Computed values

At the rev-vdW-DF2 level, the reaction N2H4* → 2 NH2* on Ir(111) precovered with 1.9 hfac per nm² (1.61 nm² cell, hfac: hexafluoroacetylacetonate) (remark: this method missed its lab check on clean surfaces' barriers; the barrier may be too low, as DFT didn't follow the whole path; the clean surface's cell may differ in width) shows a ΔETS relative to the clean surface (gas-phase reference for both) of -0.33 eV. According to optB88-vdW//rev-vdW-DF2, the reaction NiCp(NO)* → Ni(cyclo[CCHCHCHCH])(NO)* + H* on Si-terminated NiSi2(111) precovered with 15.6 Ni per nm² (1.15 nm² cell) (remark: the same calculation in rev-vdW-DF2 missed its lab check on clean surfaces' barriers; it binds differently on the clean surface) has a ΔETS relative to the clean surface (gas-phase reference for both) of -1.30 eV.